DFT results

high-pressure clinoenstatite (MgSiO3), cobalt incorporated on the magnesium sublattice (Co_Mg), 4e (0, 0.1, 0.25), under optimal growth conditions for forming this defect / r2SCAN with HSE06 band edges / defect formation energy ΔHD,q (q = +2, EF = EV) -1.96 eV
Rb2PdTe2 (Immm) / r2SCAN+rVV10 and r2SCAN / polaron mass for holes 1.1 m_0
cubic CoSi(110) deposited on cubic C(110) / r2SCAN+rVV10 (remark: this method failed a lab check: work of separation) / work of separation W_sep 3.33 J/m^2
K2PbHgF8 (P2/m) / DFT-r2SCAN / mercury electric field gradient (Vzz) -46.4 ×10²¹ V/m² / asymmetry parameter η of the Hg EFG tensor 0.46 / abs(CQ) for Hg 434 MHz / highest ν_NQR(Hg) 224 MHz
Ba3As (R-3m) / r2SCAN+rVV10 / average QTAIM charge of Ba 0.63 e / average QTAIM charge of As -1.87 e
NbMnGe (P-62m) / r2SCAN + SOC / magnetocrystalline anisotropy constant -0.53 MJ/m³ / magnetocrystalline energy -0.15 meV per magnetic atom
RhIrBr6 (C2) / r2SCAN+rVV10 / iridium electric field gradient (Vzz) 2.84 ×10²¹ V/m² / asymmetry parameter η of the Ir EFG tensor 0.02 / abs(CQ) for Ir 56.1 MHz / highest ν_NQR(Ir) 28.0 MHz
PtIn6Ge2O9 (Fm-3m), indium-on-platinum antisite defect (In_Pt), in the growth limit that most favours this defect / r2SCAN with HSE06 band edges / defect formation energy ΔHD,q (q = +3, EF = EV) -1.35 eV / defect formation energy ΔHD,q (q = +2, EF = EV) -0.06 eV
Cd5OS4 (I-4m2), S vacancy, site 4f at 0 0.5 0.05 / DFT-HSE06 (remark: further charges may be stable) / charge-state transition level (2+/0) referenced to the VBM 1.42 eV / charge-state transition level (2+/0) under the CBM 0.32 eV
tetragonal BaTiO3 (P4mm), interstitial Ti / r2SCAN with HSE06 band edges (remark: further charges may be stable; By its imaginary polar vibration the perfect crystal would distort at 0 K, and these numbers are for the undistorted form) / classical barrier height Eb for nonradiative h⁺ capture at q = +3 0.74 eV
Ba4La3F17 (P1), oxygen incorporated on the fluorine sublattice (O_F), Wyckoff 1a (0.06, 0.29, 0.96), at the chemical potential limit that most favors the defect / r2SCAN with HSE06 band edges / formation energy with the Fermi level at midgap 0.65 eV
TlRaIO6 (P312) / DFT-r2SCAN / O c-axis RMS displacement at 298 K 0.131 Å / O RMS displacement ⊥ c at 298 K 0.122 Å
Rh2IrAu (P4/mmm), Mössbauer hyperfine parameters of 193Ir / DFT-r2SCAN / Mössbauer quadrupole splitting of iridium -0.93 mm/s / iridium electric field gradient (Vzz) -6.00 ×10²¹ V/m² / asymmetry parameter η of the Ir EFG tensor 0.00
CoNi5Ir2 (Pbam) / DFT-r2SCAN / abs(CQ) for Ir 38.4 MHz / highest ν_NQR(Ir) 19.4 MHz
film of a-Al0.7Ge0.3O1.65 on GaN / DFT-r2SCAN (remark: a learned potential made the glass) / insulator mass density ρ 3.229 g/cm³ / high-frequency dielectric constant of the insulator 2.636
Ca4(CN2)N2 (Pnma), sulfur incorporated on the nitrogen sublattice (S_N), Wyckoff position 4c at (0.5, 0.25, 0.62), growth conditions giving the defect its lowest formation energy / r2SCAN with HSE06 band edges (remark: further charges may be stable) / defect formation energy ΔHD,q (q = +1, EF = EV) -0.44 eV
Mg4CdS5 (P3m1), free carriers (electrons) / r2SCAN + SOC / maximum power factor per unit relaxation time (PF/τ) at room temperature 1.8 ×10¹⁰ W/(m K² s) / maximum power factor per unit relaxation time (PF/τ) at 600 K 3.4 ×10¹⁰ W/(m K² s) / maximum power factor per unit relaxation time (PF/τ) at 900 K 4.8 ×10¹⁰ W/(m K² s)
NbAu (Cmme) / DFT-r2SCAN / abs(CQ) for Au 60.7 MHz / highest ν_NQR(Au) 30.6 MHz
Tl2CrSnBr6 (P-1) / DFT-HSE06 / theoretical smallest valence-to-conduction band separation at the same k-point 2.06 eV / theoretical band-gap energy (incl. SOC) 2.02 eV
Ca3PtGa3Si2 (P-62m) / DFT-r2SCAN / platinum electric field gradient (Vzz) 1.76 ×10²¹ V/m² / asymmetry parameter η of the Pt EFG tensor 0.00
SrBiMn2O6 (I4mm) / DFT-r2SCAN / Curie temperature TC 418 K / mean-field ordering temperature 505 K / Weiss temperature 505 K / magnon energy bandwidth 123 meV / spin-wave exchange stiffness D 384 meV Å² / exchange stiffness parameter 9.2 pJ/m
orthorhombic NiSi(001) deposited on trigonal CaMg2Bi2(10-11) / r2SCAN+rVV10 with HSE06 band edges (remark: this method failed a lab check: a barrier's change between two metals on one substrate) / φBp -0.08 eV
SbO(AsO4) (P212121), iron incorporated on the antimony sublattice (Fe_Sb), in the growth limit that most favours this defect / r2SCAN with HSE06 band edges / formation energy with the Fermi level at midgap 2.35 eV
V2MnIr3 (Cmmm) / DFT-r2SCAN / manganese electric field gradient (Vzz) 0.29 ×10²¹ V/m² / asymmetry parameter η of the Mn EFG tensor 0.27